Calculated properties

- ordered BeSe0.5Te0.5 in No. 122: r²SCAN+D3(BJ) (remark: doubtful) electron band mass 0.34 m_e
- AlBGa2N4 in No. 111: PBEsol electron band mass 0.29 m_e
- barium aluminum sulfide in No. 97: r2SCAN electron band mass 0.64 m_e
- K2LiNaS2 in No. 5: LDA electron band mass 0.29 m_e
- ClLi4N in No. 166, biaxially strained by +1% in the (0001) plane: rev-vdW-DF2 electron band mass 0.39 m_e
- Cs3RbS2 in P-4m2: WC electron band mass 0.60 m_e
- Ag2MgSe4Si in No. 31: r2SCAN electron band mass 0.17 m_e
- Al4GaN3P2 in No. 5: LMBJ electron band mass 0.38 m_e
- ordered Mg0.5Zn0.5O in No. 160, +2% (0001) biaxial strain, out-of-plane dimension fixed: WC electron band mass 0.23 m_e
- ordered Mg0.8Zn0.2S in No. 160: vdW-DF2 electron band mass 0.25 m_e
- ordered PbS0.2Se0.8 in No. 12: GAM (remark: doubtful) electron band mass 0.17 m_e
- CsKO in No. 129: r2SCAN electron band mass 0.55 m_e
- Cu3AuI4 in P-43m: r2SCAN electron band mass 0.16 m_e
- PbSeSn4Te4 in No. 160: r2SCAN electron band mass 0.22 m_e
- NaTlCdS2 in C2/m: HLE16 electron band mass 0.38 m_e
- Cl3H3S3TiZr2 in No. 8: optPBE-vdW electron band mass 1.85 m_e